{"compound": "MnCu2Ga", "space_group": "Fm-3m", "method": "DFT-PBEsol", "E_f [eV atom⁻¹]": 0.0}
{"compound": "CoRu3Ag6Cu6", "space_group": "Pm", "method": "hybrid DFT (HSE06)", "remark": "doubtful: it includes the strain energy of another functional's geometry", "E_f [eV atom⁻¹]": 0.3}
{"compound": "IrPt3Sb8", "space_group": "R-3", "system": "(0001) surface, 7.5 Å film", "method": "hybrid DFT (HSE06)", "density of states within about 0.2 eV of the Fermi energy [states/eV per atom]": 0.451}
{"compound": "MgY3Ag4", "space_group": "P4/mmm", "system": "strontium replacing yttrium (Sr_Y) (site 3 of 3), substitution level 1/12", "method": "r²SCAN+SOC", "substitutional energy [eV]": 0.5}
{"compound": "Cd3SnPb2As3Sb3", "space_group": "Cm", "method": "DFT (r2SCAN)", "average distance between Sn and its 4 nearest neighbours [angstrom]": 2.790, "average distance between Pb and its 4 nearest neighbours [angstrom]": 2.881}
{"compound": "(100) CsAsF4 surface", "space_group": "C2", "system": "7.6 Å thick film", "method": "r²SCAN-L", "electron affinity χ [eV]": 1.8}
{"compound": "(010) Ag5Cu surface", "space_group": "Cm", "system": "5.6 Å thick film", "method": "DFT (r2SCAN)", "mean nearest-neighbour distance [angstrom]": 2.646, "geometric slab thickness excluding atomic radii [angstrom]": 4.291, "minimum distance between any two atoms [angstrom]": 2.473}
{"compound": "Sc4InGaN2", "space_group": "P-6m2", "system": "Se substituting for N, 1 in 8", "method": "DFT (r2SCAN)", "density of states within about 0.4 eV of the Fermi energy [states/eV per atom]": 0.447}
{"compound": "(100) MnNi2Cu surface", "space_group": "I4/mmm", "system": "3.6 Å thick film", "method": "DFT-PBEsol", "mean nearest-neighbour distance [angstrom]": 2.408, "geometric slab thickness excluding atomic radii [angstrom]": 2.023, "minimum distance between any two atoms [angstrom]": 2.385}
{"compound": "KMnVF6", "space_group": "P312", "system": "(11-20) surface, 10.9 Å film", "method": "DFT (r2SCAN)", "electron affinity χ [eV]": 4.2}
{"compound": "ScInSi2O7", "space_group": "Imma", "method": "DFT-PBEsol", "theoretical E_gap [eV]": 2.7}
{"compound": "Zr2Pd9Zn", "space_group": "P4/mmm", "system": "silver replacing palladium (Ag_Pd) (site 4 of 4), substitution level 1/36", "method": "DFT-PBEsol", "density of states within about 0.4 eV of the Fermi energy [states/eV per atom]": 0.486}
{"compound": "GaSb", "system": "(100) surface slab, thickness of about 14 Å, with substitution of the outermost Sb by P", "method": "DFT-PBEsol", "remark": "doubtful", "work function Φ [eV]": 4.5}
{"compound": "(100) HfNb2Si2 surface", "space_group": "P4/mbm", "system": "10.2 Å thick film", "method": "PET-OMat-S (machine-learned potential)", "surface energy σ [J/m^2]": 2.4}
{"compound": "NiAu2", "space_group": "I4/mmm", "method": "MACE-MPA-0 (machine-learned potential)", "bulk modulus [GPa]": 142}
{"compound": "Cs2Cd2SnTe4", "space_group": "C2/m", "system": "(010) surface, 9.3 Å film", "method": "MS-PBEl", "remark": "doubtful: it includes the strain energy of another functional's geometry", "surface energy σ [J/m^2]": 0.2}
{"compound": "MgZrNi2Bi2", "space_group": "I-42d", "method": "DFT (r2SCAN)", "E_f [eV atom⁻¹]": -0.4}
{"compound": "(11-20) Ni2SnSb surface", "space_group": "P-6m2", "system": "3.9 Å thick film", "method": "DFT (r2SCAN)", "theoretical E_gap [eV]": 0.0}
{"compound": "BaAgBiS3", "space_group": "P21/m", "system": "(001) surface, 8.8 Å film", "method": "DFT-PBEsol", "surface energy σ [J/m^2]": 0.4}
{"compound": "IrNiSi", "space_group": "F-43m", "system": "zinc replacing silicon (Zn_Si), substitution level 1/8", "method": "DFT (r2SCAN)", "a-axis length [angstrom]": 5.460, "⟨d_NN⟩ (dopant site, 8-fold coordination) [angstrom]": 2.423, "atomic volume change ΔΩ/Ω_0 [%]": 0.960}
{"compound": "Mg2SiO4", "space_group": "P-3m1", "system": "niobium replacing magnesium (Nb_Mg) (site 2 of 2), substitution level 1/12", "method": "HLE17", "total magnetization of the cell [μ_B]": 3.02, "max. atomic spin moment m_s [μ_B]": 2.202}
{"compound": "(010) AgBi2O3F surface", "space_group": "P2_1/m", "system": "5.3 Å thick film", "method": "hybrid DFT (HSE06)", "electron affinity χ [eV]": 2.8}
{"compound": "Ba2InGa3Ge4", "space_group": "P-4m2", "system": "neutral In-on-Ge antisite (site 3 of 3), 30-atom cell", "method": "DFT-PBEsol", "density of states within about 0.4 eV of the Fermi energy [states/eV per atom]": 0.323}
{"compound": "VIn7Se8", "space_group": "P-6m2", "system": "near configuration", "method": "HSE06+D3(BJ)", "theoretical electronic gap between occupied and empty levels [eV]": 0.929}
{"compound": "cubic HfV2O7", "space_group": "Pa-3", "system": "lutetium replacing hafnium (Lu_Hf), substitution level 1/4", "method": "r²SCAN+D3(BJ)-ATM", "total magnetization of the cell [μ_B]": 1, "max. atomic spin moment m_s [μ_B]": 0.062}
{"compound": "Cu2CdSiS2Te2", "space_group": "Fmm2", "system": "(110) surface, 5.8 Å film", "method": "hybrid DFT (HSE06)", "theoretical lowest direct band-gap energy E_dir [eV]": 2.112}
{"compound": "Rh2CoAl", "space_group": "P3m1", "method": "DFT (r2SCAN)", "a-axis length [angstrom]": 2.697, "unit cell dimension c [angstrom]": 8.270, "ρ_calc [g/cc]": 9.298, "mean nearest-neighbour distance [angstrom]": 2.525, "minimum distance between any two atoms [angstrom]": 2.492}
{"compound": "(11-20) PtNiAgAl3 surface", "space_group": "P3m1", "system": "4.3 Å thick film", "method": "DFT (r2SCAN)", "work function Φ [eV]": 4.6}
{"compound": "Cd2Zn4S5Se", "space_group": "R3m", "system": "indium replacing zinc (In_Zn) (site 1 of 4), substitution level 1/16", "method": "DFT (r2SCAN)", "theoretical widest gap in the density of states around E_F [eV]": 0.947, "theoretical electronic gap between occupied and empty levels [eV]": 0.000}
{"compound": "In4Ga4Se7Te", "space_group": "Pm", "system": "lead replacing indium (Pb_In) (site 1 of 4), with 12.5% lead", "method": "rVV10", "theoretical electronic gap between occupied and empty levels [eV]": 0.000}
{"compound": "In5Ga2AsSb6", "space_group": "Cm", "system": "neutral antimony vacancy (V_Sb) (site 1 of 6), 42-atom host supercell", "method": "DFT (r2SCAN)", "mean outward relaxation of the nearest neighbours around the defect [angstrom]": -0.388, "largest displacement of a host atom [angstrom]": 0.602}
{"compound": "1T-NbS2", "method": "r²SCAN+D3(BJ)", "bulk modulus [GPa]": 47, "experimental value": "NbS2 (phase not stated): bulk modulus = 57 GPa"}